DFT results

| Crystal | Symmetry | Functional | Remark | Result |
|---|---|---|---|---|
| Ba3In2P4 | C2/c, no. 15 | r²SCAN+rVV10 | - | C46 2.8 GPa |
| Ca2Pd2Ag3 | C2/m | DFT (r2SCAN) | - | C11 103 GPa; C12 57.5 GPa; C13 56.1 GPa; C22 96.1 GPa; C23 63.0 GPa; C33 94.4 GPa |
| Au4Sn3Sb | I4/mmm, no. 139 | DFT (r2SCAN) | - | C11 164 GPa; C12 48.4 GPa; C13 45.6 GPa; C33 156 GPa; C44 4.3 GPa; C66 4.1 GPa |
| Cr2PdAu6 | C2/m, no. 12 | DFT (r2SCAN) | - | C46 -2.0 GPa |
| Rb2(H3PO4)(SeO4) | Pc, no. 7 | DFT (r2SCAN) | - | C46 -0.8 GPa |
| bcc elemental lead | - | DFT (r2SCAN) | elastically unstable | C11 27.6 GPa; C12 52.3 GPa; C44 17.0 GPa |
| Tb5Au2Bi | I4/mcm, no. 140 | DFT (r2SCAN) | - | C11 99.0 GPa; C12 49.7 GPa; C13 52.9 GPa; C33 87.2 GPa; C44 38.4 GPa; C66 16.8 GPa |
| BaSr3S4 | Cmmm | r²SCAN+rVV10 | - | C11 94.0 GPa; C12 18.2 GPa; C13 44.6 GPa; C22 120 GPa; C23 18.2 GPa; C33 92.7 GPa |
| Rh4CuZn3 | I4/mmm | DFT (r2SCAN) | - | C11 327 GPa; C12 94.3 GPa; C13 174 GPa; C33 247 GPa; C44 118 GPa; C66 39.1 GPa |
| Ti2Cu4GaAl | P4/mmm, no. 123 | DFT (r2SCAN) | - | C11 264 GPa; C12 52.8 GPa; C13 134 GPa; C33 183 GPa; C44 106 GPa; C66 25.1 GPa |
| Cs2Zr(IO3)6 | R-3, no. 148 | DFT (r2SCAN) | - | C11 58.9 GPa; C12 14.8 GPa; C13 6.5 GPa; C33 48.0 GPa; C44 17.9 GPa; C14 -4.2 GPa |
| NiGa2Cl8 | C2/c, no. 15 | r²SCAN+U+rVV10 | - | C11 29.9 GPa; C12 10.6 GPa; C13 13.0 GPa; C22 16.0 GPa; C23 6.6 GPa; C33 30.7 GPa |
| K2Li2PaSe4 | C2/m | r²SCAN+rVV10 | - | C46 1.5 GPa |
| SrFe3(PO4)3 | Imma, no. 74 | r²SCAN+U | - | C44 47.7 GPa; C55 59.5 GPa; C66 53.8 GPa |
| YTe2 | P4/nmm, no. 129 | r²SCAN+rVV10 | - | C11 97.4 GPa; C12 66.0 GPa; C13 32.6 GPa; C33 125 GPa; C44 29.0 GPa; C66 26.9 GPa |
| Mg3RhIn3 | P6_3/mmc, no. 194 | DFT (r2SCAN) | - | C11 74.5 GPa; C12 30.1 GPa; C13 44.3 GPa; C33 113 GPa; C44 27.4 GPa |
| Ho3Co2Ge4 | C2/m, no. 12 | DFT (r2SCAN) | - | C11 161 GPa; C12 87.8 GPa; C13 42.7 GPa; C22 193 GPa; C23 42.5 GPa; C33 218 GPa |
| La4Au2N | I4/mmm | DFT (r2SCAN) | - | C11 105 GPa; C12 39.0 GPa; C13 59.7 GPa; C33 120 GPa; C44 15.6 GPa; C66 27.1 GPa |
| SrAl4O7 (strontium dialuminate) | C2/c, no. 15 | DFT (r2SCAN) | - | C46 5.1 GPa |
| Ba3ZnRu2O9 | P-3m1 | DFT (r2SCAN) | - | C11 263 GPa; C12 102 GPa; C13 87.4 GPa; C33 275 GPa; C44 63.2 GPa; C14 19.7 GPa |
| Y4Pt3Cu | Pmm2 | DFT (r2SCAN) | - | C44 43.3 GPa; C55 26.7 GPa; C66 38.1 GPa |
| ScPtCu | Cmcm, no. 63 | DFT (r2SCAN) | - | C44 52.6 GPa; C55 54.0 GPa; C66 70.9 GPa |
| Nb6WPd | I4/mmm, no. 139 | DFT (r2SCAN) | - | C11 291 GPa; C12 164 GPa; C13 148 GPa; C33 286 GPa; C44 61.8 GPa; C66 56.2 GPa |
| Er4Ir7Ge6 | Im-3m, no. 229 | DFT (r2SCAN) | - | C11 312 GPa; C12 113 GPa; C44 115 GPa |